{"formula": "F* on Cu(100)", "case": "the most weakly bound atom of an adsorbed layer of 10.2 F atoms/nm² (6 per cell), with the others left on the surface, most stable site", "xc": "rev-vdW-DF2", "F height above the topmost atoms of the clean surface [Å]": 1.28, "distance between F and the closest Cu atom [Å]": 2.05, "distance from F to its nearest F neighbor in the adlayer [Å]": 2.86, "Bader charge of the fluorine atom [e]": -0.66}
{"formula": "F in place of one Al atom in the top plane of the Al-terminated NiAl(100) surface", "xc": "rev-vdW-DF2", "remark": "metastable, as the impurity lies over 1 eV lower away from the site", "F height above the topmost atoms of the clean surface [Å]": -0.71, "off-site displacement of F [Å]": 0.71, "distance between F and the closest Al atom [Å]": 1.94, "distance between F and the closest Ni atom [Å]": 2.35, "Bader charge of the fluorine atom [e]": -0.88, "max. host atom displacement [Å]": 0.25}